Calculated properties

- Ba2PtSiO6 (space group P212121): r²SCAN magnetic moment per atom 0.0 μB per atom
- MgB12H9 (space group C2/m): HSE06 calculated minimum direct band gap 5.31 eV
- Ge1 Mn1 Rh1(0001) (space group P6_3/mmc, no. 194): r²SCAN specific surface energy 1.1 J m-2
- O6 Sr3 V1(130) (space group Cmc2_1, no. 36): r²SCAN (remark: may be polar) specific surface energy 0.7 J m-2